gas-phase dissociative ionization e⁻ + ZrMe(OMe) → ZrMe + OCH3⁺ (rearranged) + 2 e⁻ by B2GP-PLYP-D3(BJ)//ωB97X-D3(BJ) (remark: not checked against measurements; a ground state's spin is unsure; spin-contaminated) -> thermodynamic threshold (T = 0 K) 12.27 eV
a single Cu adatom on bare TiN(100) by RPBE (remark: the same calculation in r2SCAN+rVV10 missed its lab check on metal adatoms; the program warned about an electronic state) -> atomic adsorption energy with respect to the isolated atom (negative means binding) -1.302 eV
the gas-phase dissociation ZrF4(CO) → ZrF3(CO) + F by PBE0-D3(BJ)//ωB97X-D3(BJ) (remark: not checked against measurements) -> ΔE_diss(0 K) 6.12 eV
a-GaZnO (Ga:Zn = 1:1), O atom (bonded to 2 Ga and 1 Zn; 2.89 Å from the defect) at an O vacancy holding two H (charge 0; as two H on metals; the missing O was bonded to 2 Ga and 2 Zn; nearest metals Ga at 1.9 Å, Zn at 2.3 Å, Zn at 2.7 Å, Zn at 3.0 Å and Ga at 3.0 Å) by LAK on r²SCAN geometries (remark: such values missed their lab check; a learned potential made the glass) -> ¹⁷O NMR quadrupolar coupling parameter C_Q 4.70 MHz
gaseous In(SH)2⁻, singlet, anion of: bis(sulfanyl)indium by ωB97X-D3(BJ) -> Hirshfeld charge q(In) -0.09 e, Hirshfeld charge on each SH ligand -0.46 e
(3-aminopropyl)triethoxysilane adsorbed on amorphous SiO2 with 4.1 OH per nm², coverage 0.69 per nm², intact by rev-vdW-DF2//r²SCAN+rVV10 (remark: the same calculation in r2SCAN+rVV10 missed its lab check; one small patch, and a learned potential made the glass; the surface is metastable, as it has a lower form) -> E_ads (negative for stable adsorption) -1.73 eV
wurtzite-type AlN with ytterbium substituted on 4.17% of the cation sites, stress-free, single Al46Yb2N48 special quasirandom structure, lowest-barrier path found without constraints for polarization reversal in 48 formula units by r²SCAN+rVV10 (remark: 4f levels left out) -> transition-state cell volume normalised by the number of cation sites 21.62 Å^3, (c/a)_TS 1.614, calculated band-gap energy (at the transition state) 4.17 eV
[Zr(C2H6O7P2)(H2O)6]2+ in water, square antiprismatic, singlet, ligand bound by 2 phosphoryl O, protonated at alcohol O and phosphoryl O ×2; ligand, in any protonation state: 1-hydroxyethane-1,1-diphosphonate by B3LYP-D4/C-PCM with 12 explicit outer waters -> ⟨r(Zr–O_phosphoryl)⟩ 2.114 Å, average Zr–O distance to the coordinated water molecules 2.271 Å, n_HB donated to outer-shell waters 10, count of accepted hydrogen bonds from outer-sphere water 4
the reaction SiHF2* → SiF2* + H* on Ru(0001) by harmonic transition-state theory on rev-vdW-DF2 (remark: this method missed its lab check on barriers) -> log10 of the backward rate constant in site⁻¹ s⁻¹ at 300 °C and unit coverages 12.2
gas-phase dissociation PO(OMe)2 → PO(OMe) + OCH3 by r²SCAN-D4//ωB97X-D3(BJ) (remark: not checked against measurements) -> ΔE_diss(0 K) 1.95 eV
Si dangling bond back-bonded to three N atoms near the interface of Si3N4 on the polar faces of Al0.25Ga0.75N, 5.1 Å into the amorphous Si3N4 from interface 2, the N face, (000-1), of Al0.25Ga0.75N against Si3N4, total charge 0, reaction: Si-H + HF → Si-F + H2 by r²SCAN+rVV10 (remark: one path at one site in one model; not checked against measurements) -> barrier for the forward reaction 1.68 eV, E_a,rev 0.69 eV, reaction energy 1.00 eV
gas-phase dissociative electron attachment e⁻ + Nb(O)Me3 → NbMe3 + O⁻ by PBE0-D3(BJ)//ωB97X-D3(BJ) (remark: not checked against measurements) -> thermodynamic threshold (T = 0 K) 6.48 eV
amorphous InGaZnO_x (In/Ga/Zn molar ratio 3/1/1), O atom (bonded to 4 In; 2.96 Å from the defect) at an O vacancy holding two H (charge 0; as two H on metals; the missing O was bonded to 3 In; nearest metals In at 2.0 Å, In at 2.2 Å, In at 2.5 Å, Zn at 2.6 Å and In at 3.6 Å) by r2SCAN (remark: not checked against measurements; a learned potential made the glass; with the core hole its sign may differ) -> O 1s BE shift (initial state only) vs. mean O BE of the defect-free film 0.33 eV, initial-state ΔBE(O 1s) vs. the same atom without the defect 0.08 eV
dissociative electron ionisation of an isolated GeFBr molecule giving neutral GeF, Br⁺ and 2 outgoing electrons by B2GP-PLYP-D3(BJ)//ωB97X-D3(BJ) (remark: not checked against measurements) -> thermodynamic threshold (T = 0 K) 15.27 eV
additional H atom in a-W2N, mean across simulation boxes, uncorrected for zero-point motion by r2SCAN (remark: not checked against measurements; for H in metallic glasses such barriers are mostly above the measured ones; a learned potential made the glass) -> per-atom activation energy of the permeation coefficient with H2 gas as the reference state 0.80 eV
surface-bound Si2H6 on silicon-terminated tetragonal MoSi2(112) by detailed balance with unit sticking on rev-vdW-DF2 (remark: this method missed its lab check on binding energies) -> log10 of the desorption rate constant in s⁻¹ at 200 °C 11.5, log10 of the desorption rate constant in s⁻¹ at 300 °C 12.0, log10 of the desorption rate constant in s⁻¹ at 400 °C 12.3
gas-phase reaction Ca(nacnac)2 → Ca(nacnac) + nacnac, nacnac: N,N'-dimethyl-2,4-pentanediiminato by a collision-limit estimate on ωB97M(2)//PBE0-D3(BJ) (remark: not checked against measurements) -> log10(k∞,max/s⁻¹) at 200 °C -25.6, log10(k∞,max/s⁻¹) at 300 °C -17.5, log10(k∞,max/s⁻¹) at 400 °C -11.8
F⁻-mediated splitting of Ge(OH)3-OGeH3 (GeO2 model cluster) at its Ge–O bond under aqueous conditions, microsolvated by 3 extra waters, 1 mol/L etchant, associative route by r²SCAN-D4/SMD//B3LYP-D4 (remark: this method missed its lab check) -> G_rel of the product complex (25 °C, reference: infinitely separated reactants) 15.2 kJ/mol
a-InGaZnO4 (low density, 5.53 g/cc), Ga atom (bonded to 5 O; to 4 O without the defect; 2.38 Å from the defect) at interstitial H (charge -1; as a hydroxyl; nearest metals Ga at 2.4 Å, In at 2.8 Å, In at 2.8 Å, Ga at 2.9 Å and Zn at 2.9 Å) by HSE06 on r²SCAN geometries (remark: such values missed their lab check; a learned potential made the glass; it may ionize in a larger cell; metals trap two of the electrons, and in HSE06 such forms are almost never as stable as charge +1; includes a lasting rearrangement of the glass) -> ⁷¹Ga NMR quadrupolar coupling parameter C_Q 21.8 MHz
a-Al3O3N, reaction Al-N + H2O → Al-OH + H-N of one molecule with one Al-N bond, at one 1.87 Å bond picked for a low transition state, with the attacked Al bonded to 3 O and 1 N, and the leaving N to 4 Al at angles of 87°, 116° and 129° to the bond, at the transition state by r²SCAN+rVV10 (remark: a learned potential made the glass; other bonds change too; the attacked bond doesn't fully break) -> Bader charge on the attacked Al atom 2.47 e, atoms-in-molecules (AIM) net charge of the leaving nitrogen -2.19 e, Bader charge on the O atom of the molecule -1.42 e, Bader charge q(H) of the transferred atom 0.50 e
Cu2O(100) with 5.6 bridging OH/nm² (model of native copper oxide), reaction [C4H12NSi]* + Ru(tmm)(CO)3 → [C4H12NSi]Ru(tmm)(CO)2* + CO (Ru(tmm)(CO)3 = tricarbonyl(trimethylenemethane)ruthenium) at a full inhibitor layer of bis(dimethylamino)dimethylsilane (bound by SiMe2(NMe2)2 + H* → SiC4H12N* + C2H7N; 1.4 per nm²), supercell area 1.43 nm², p_gas = 10 Pa by transition-state theory on r²SCAN+rVV10 (remark: not checked against measurements; an unconfirmed saddle; with estimated vibrations) -> log10 of the first-order pre-exponential factor for reaction of the adsorbed species in s⁻¹ at 250 °C 12.3, log10 k_fwd (k_fwd in s⁻¹, adsorbed reactant) at 250 °C -8.9
CCCCC(a) → CCC(a) + C2(a) on the molybdenum (110) surface by harmonic transition-state theory on rev-vdW-DF2 (remark: this method missed its lab check on barriers) -> log10 of the rate constant of the forward reaction in s⁻¹ at 200 °C 7.4, log10 of the rate constant of the forward reaction in s⁻¹ at 300 °C 8.5, log10 of the rate constant of the forward reaction in s⁻¹ at 400 °C 9.2, log10 of the backward rate constant in site⁻¹ s⁻¹ at 300 °C and unit coverages 0.7
gas-phase SnCl2⁺ production via e⁻ + SnCl2(NH2) → SnCl2⁺ + NH2 + 2e⁻ by ωB97M-V//ωB97X-D3(BJ) (remark: not checked against measurements) -> thermodynamic threshold (T = 0 K) 11.20 eV
the gas-phase dissociative electron attachment e⁻ + AlF(NH2)2 → AlF(NH2)⁻ + NH2 by ωB97M-V//ωB97X-D3(BJ) (remark: not checked against measurements) -> thermodynamic threshold (T = 0 K) 3.15 eV